Q: What does DFT-PBEsol give for Ti6RuTe2 [P-62m]?
A: The mean atomic volume is 17.3 Å3/atom.

Q: What does DFT-HSE06 give for AsB2P [P-4m2] (under biaxial strain of -0.75% in the (100) plane)?
A: The mean atomic volume is 12.4 Å3/atom.

Q: What does DFT-HSE06 give for Ge3Si6Sn [I-4m2]?
A: The computed lowest direct band-gap energy E_dir is 0.827 eV.

Task: estimate the SCAN+rVV10 result for MoAs [P-6m2].
Answer: near-Fermi-level density of states (DOS, window half-width ≈ 0.4 eV) 0.413 states/eV per atom

Q: What does DFT-PBEsol give for Hf2N2Se [P63/mmc]?
A: The mean atomic volume is 14.6 Å3/atom.

Q: What does DFT-r2SCAN give for RbSTl [R3m]?
A: The mean atomic volume is 34.4 Å3/atom.

Task: estimate the PBE0 result for CsKMg4P4Rb2 [I4mm] (under biaxial strain of +1% in the (100) plane).
Answer: computed lowest direct band-gap energy E_dir 2.864 eV

Q: What does DFT (LDA) give for NbS4W [C2/m]?
A: The mean atomic volume is 17.2 Å3/atom.

Q: What does optB88-vdW give for Al5CoLa [P4/mmm]?
A: The mean atomic volume is 19.0 Å3/atom.

Q: What does PBEsol+DMFT give for F2NiS6 [C2/m]?
A: The largest screened d-shell local moment in the paramagnetic phase is 1.617 μ_B and the largest instantaneous d-shell moment m_inst is 1.710 μ_B.

Q: What does DFT-PBEsol give for CsNCO [R3m]?
A: The lowest optical-branch frequency at the BZ center (negative for an imaginary mode) is 93.13 1/cm, the mean high-frequency relative permittivity is 2.145, the directionally averaged long-wavelength refractive index is 1.465 and the n_e − n_o is 0.200.

Q: What does DFT-PBEsol give for Al2RhRu2Ti [Cmmm] (+2.4% [010] uniaxial strain) (remark: without LO-TO splitting)?
A: The highest-frequency Γ mode without LO–TO splitting is 343 1/cm.